At the r2SCAN meta-GGA level, La2 O1 Po2 in Ibam shows a bulk modulus of 54 GPa.